hydroxylated α-cristobalite SiO2(101) (single silanols, 4.9 OH/nm²), surface O atom (bonded to Si, and to Hf of the adsorbate; 0.3 Å below the adsorbate-free surface's top heavy atom) beside the adsorbed product of the step O-Hf(NEtMe)3* + NH3 → O-Hf(NH2)(NEtMe)2* + HNEtMe (earlier: Hf(NEtMe)4 binds at O-H and loses NEtMe as HNEtMe), coverage 0.61 per nm² by PBEsol ΔSCF on r2SCAN+rVV10 geometries (remark: its lab check passed, but had no case like this; the product may have lower forms) → core-level O 1s binding energy (from the vacuum level of the adsorbate-free surface, calibrated to one measured line) 536.40 eV, core-level O 1s binding-energy shift (relative to the substrate's own line) -1.54 eV